Task: estimate the r2SCAN result for ScNbGe in P4/nmm.
Answer: minimum anti-site pair energy 1.12 eV

Q: What does r2SCAN give for SrMgSi2 in Pnma?
A: The minimum anti-site pair energy is 2.00 eV.

Q: What does r2SCAN give for Nd2GaTe in R-3m (elements: metals)?
A: The minimum anti-site pair energy is 0.58 eV.

Q: What does r2SCAN give for chalcopyrite AgInSe2 in I-42d?
A: The minimum anti-site pair energy is 1.04 eV.

Task: estimate the r2SCAN result for CaPdSn2 in Cmcm.
Answer: minimum anti-site pair energy 1.39 eV

Task: estimate the r2SCAN+rVV10 result for La2SnSe5 in Pbam.
Answer: minimum anti-site pair energy 1.67 eV

Task: estimate the r2SCAN+rVV10 result for K2AgAs in Cmcm.
Answer: minimum anti-site pair energy 1.87 eV

Task: estimate the r2SCAN+rVV10 result for Nb3VS6 in P6322.
Answer: minimum anti-site pair energy 1.64 eV

Task: estimate the r2SCAN result for monoclinic Y2MoO6.
Answer: minimum anti-site pair energy 2.51 eV

Task: estimate the r2SCAN+rVV10 result for quaternary Heusler MnCoNiSn.
Answer: minimum anti-site pair energy 0.03 eV

Task: estimate the r2SCAN+rVV10 result for HfGeSe3 in Pnma.
Answer: minimum anti-site pair energy 2.23 eV

Task: estimate the r2SCAN result for Mn2Pd4AlSn in P4/mmm (elements: metals).
Answer: minimum anti-site pair energy 0.05 eV

Q: What does r2SCAN give for ZrSnO4 in Cmmm?
A: The minimum anti-site pair energy is 0.22 eV.

Q: What does r2SCAN give for Zr3Al3C5 in P63/mmc?
A: The minimum anti-site pair energy is 3.25 eV.

Task: estimate the r2SCAN result for Pr2Ni2In in P4/mbm.
Answer: minimum anti-site pair energy 1.71 eV

Task: estimate the r2SCAN result for KAlSb4 in Pnma.
Answer: minimum anti-site pair energy 1.32 eV